Simulation summary

tetragonal ScSb2O4Cl (P4/mmm) was studied in HSE, where its calculated smallest direct gap equals 2.466 eV.
Within PET-MAD-S 1.6 (machine-learned potential), rhombohedral LaAuGa2 (R-3m) ((0001) biaxial strain, ε = -3%) is found to have an energy relative to the unstrained cell of 24.83 meV/atom and a mean in-plane stress, positive in tension of -6.223 GPa.